First-principles data

Na2CO3 (C2/m) by LDA => mean electron effective mass 0.62 electron masses